At the r²SCAN+rVV10 level, Ag2Hg2CdTe4(103) (I-42m) shows an E_surf of 0.33 J/m^2.
At the GGA-PBEsol level, Cu3Al (I4/mmm) shows a V/N of 11.9 Å3/atom.
At the r²SCAN level, PdBr2 (R-3) shows a formation enthalpy of -0.42 eV/atom. Experimentally, PdBr2 (P21/c) has a formation enthalpy of -104.2 kJ/mol, or -0.36 eV/atom (298 K).
At the r²SCAN+rVV10 level, Nb5AlSb2 (I4/mcm) shows a formation enthalpy of -0.39 eV/atom.
According to r²SCAN+rVV10, KLiBa2Ag2Te6 (Pmmn) has a transparency bandwidth above the lowest plasmon energy of 0.39 eV, a width of the energy window where the principal components of Re ε differ in sign of 1.75 eV, a C* value in CIELAB colour space of 37, a lightness index L* of 50, a CIELAB a* of 37 and a b* of -1.
According to G0W0 from r²SCAN (with r²SCAN's spin-orbit coupling added), NaLiCa4Sb2O2 (P-4m2) has a theoretical Eg^dir (G0W0+SOC) of 2.21 eV and a theoretical energy of the minimum direct gap above Eg in G₀W₀ with SO coupling of 0.04 eV.
According to r²SCAN, La2Ti4O11 (P31c) has a V/N of 11.3 Å3/atom.
At the r²SCAN level, Zr8B12SeS (P-6m2) shows a room-temperature resistivity of 10.0 μΩ·cm.